Calculated properties

1. PtZr3N [No. 63], (110) slab, 12.8 Å thin film: PBEsol electronic density of states near the Fermi level (within about 0.2 eV) 0.672 states/eV per atom
2. In2Ni4LaCa [No. 25], Ni_Ca⁰ center, 32-atom supercell, elemental reference states: MS-B86bl (remark: doubtful: it includes the strain energy of another functional's geometry) energy of formation 2.1 eV
3. Cu3Ag [No. 123], (110) slab, 7.6 Å thin film: LDA (remark: doubtful) electronic density of states near the Fermi level (within about 0.2 eV) 0.338 states/eV per atom
4. Ta3W2Mo [P3m1]: rev-vdW-DF2 electronic density of states near the Fermi level (within about 0.2 eV) 0.824 states/eV per atom
5. Zn4SiGe3O12 [No. 8]: PBEsol0 (remark: doubtful: it includes the strain energy of another functional's geometry) energy of mixing ΔE_mix (reference states: ZnSiO3 and ZnGeO3, both in space group Ibam) 3.201 meV per atom
6. Ga2Mg3Si3N8 [No. 81], Sn_Ga center (site 1 of 2), 1/4 substitution: N12 computed largest Eg near the Fermi energy 2.661 eV, computed E_LUMO − E_HOMO 0.000 eV
7. Al8RhCo5Mn2 [No. 139]: PBEsol+DMFT largest local d moment surviving at long times in the paramagnet 1.990 μB, largest instantaneous d-electron local moment 2.588 μB
8. SiGe [Pnnm], (001) surface, 7.9 Å film, hydrogen-capped: r2SCAN ionization energy 4.7 eV
9. Sr3BaSb2O [No. 107], (100) slab, 5.0 Å thin film: TASK ionization energy 1.8 eV
10. In4GaP4As [I-4m2], (100) surface, 4.1 Å film: HISS+SOC (remark: doubtful: it includes the strain energy of another functional's geometry) γ_surf 0.6 J/m2
11. HgBiAs [R3m], (11-20) surface, 4.0 Å film: r2SCAN (remark: doubtful) electronic density of states near the Fermi level (within about 0.2 eV) 0.480 states/eV per atom
12. CrW8 [No. 139]: r2SCAN+rVV10 electronic density of states near the Fermi level (within about 0.4 eV) 0.492 states/eV per atom
13. ScMg7 [No. 139], Sc_Mg⁰ center (next to 10 Mg and 2 Sc), supercell size: 72 atoms, chemical potential limit: Mg-rich: r2SCAN+rVV10 energy of formation 0.4 eV
14. Po2S3O [No. 224]: PBEsol electronic density of states near the Fermi level (within about 0.4 eV) 0.308 states/eV per atom, highest phonon frequency at q = 0 for the cell used in the calculation 302.6 cm-1
15. TlHBr2, (100) film, about 7 Å thick (on the ordered crystal's own axes), with I for the outermost Br: r2SCAN ionization energy 6.1 eV
16. ZrFe2O5 [No. 63]: DD-RSH-CAM computed largest Eg near the Fermi energy 5.199 eV, computed E_LUMO − E_HOMO 5.199 eV, maximum local spin moment 4.306 μB
17. Nb8AsP7 [No. 38], Se_P center (site 4 of 5), 1/14 substitution: PET-OMat-S (machine-learned potential) substitutional energy 0.5 eV
18. HgCd3Se4 [No. 31], Ga_Hg center, 1/4 substitution: r2SCAN+rVV10 computed largest Eg near the Fermi energy 0.614 eV, computed E_LUMO − E_HOMO 0.000 eV
19. SbVO4 [No. 14], (001) slab, 7.7 Å thin film: HISS (remark: not the ground state; doubtful) computed band gap 1.9 eV
20. BaCu [R-3m]: r2SCAN a-axis length 4.461 Å, cell parameter along the c axis 25.00 Å, mass per unit volume 4.645 g/cm³, mean nearest-neighbour (NN) spacing 2.937 Å, minimum atomic pair distance r_min 2.576 Å
21. Mo4V3 [No. 148], Re_Mo center (next to 2 Mo and 6 V), 1/16 substitution: r2SCAN electronic density of states near the Fermi level (within about 0.4 eV) 0.665 states/eV per atom
22. discandium carbide [No. 164], Pt_Sc center, 1/18 substitution: r2SCAN substitutional energy 0.4 eV
23. CaIn2 [P63/mmc], (11-20) surface, 7.3 Å film: r2SCAN (remark: doubtful: the cells may differ in a second way, such as a distortion that only some of them made, so their differences needn't come from the stated change) electron work function 3.9 eV
24. 211 MAX phase vanadium aluminum carbide, Cr_Al center, dopant: Cr, 25%: r2SCAN-L electronic density of states near the Fermi level (within about 0.4 eV) 0.582 states/eV per atom
25. rock-salt GaN [Fm-3m], V substituting for Ga, 1 in 16: PBEsol+DMFT largest local d moment surviving at long times in the paramagnet 1.963 μB, largest instantaneous d-electron local moment 2.225 μB
26. GaPdCoTi [No. 119], V_Ti⁰ center, 32-atom simulation cell: r2SCAN mean radial shift ⟨Δr⟩ of the defect's first neighbours (negative if inward) -0.023 Å, largest atomic shift in the host crystal 0.107 Å
27. Sn2Zn2Eu [No. 129]: PBEsol+SOC magnetic moment per atom 1.4 Bohr magnetons per atom
28. AgMgBaGe2 [No. 119], Sn_Ge center, 1/10 substitution: HISS electronic density of states near the Fermi level (within about 0.4 eV) 0.234 states/eV per atom
29. ZnCd5S5Se [No. 8], As_S center (site 1 of 5), dopant: As, 20%: r2SCAN a-axis length 15.57 Å, b lattice parameter 3.994 Å, cell parameter along the c axis 10.10 Å, doped-site bond distance d_avg, averaged over the 4 nearest neighbours 2.587 Å, change in cell volume per atom 1.652 %
30. SrMgH4 [Cmc21]: sX-LDA computed band gap 3.2 eV
31. HgK4P2 [No. 166], (11-20) slab, 14.0 Å thin film: r2SCAN γ_surf 0.3 J/m2
32. Pt8Pd [I4/mmm], (110) surface, 11.7 Å film: r2SCAN γ_surf 2.1 J/m2